Calculated properties

We ran r2SCAN on monoclinic Sc<sub>6</sub>Co<sub>3</sub>AsP<sub>2</sub> (C2, no. 5) and found that its density of states within about 0.4 eV of the Fermi level is 0.660 states/eV per atom, its shear modulus (Hill average) is 61.73 GPa, its Young's modulus (Hill average) is 156.8 GPa, its energy of mixing from Sc2CoAs and Sc2CoP in the Amm2 structure is 2.464 meV/atom, its Poisson's ratio (Hill average) is 0.270 and its longitudinal speed of sound in a polycrystal is 6.375 km/s.

When a neutral Te vacancy (site 2 of 3) in Mg2Cd3HgTe6 (P-4m2) (24-atom cell) is calculated with rev-vdW-DF2, the theoretical widest gap near the Fermi level is 0.817 eV and the theoretical gap between filled and empty levels is 0.817 eV.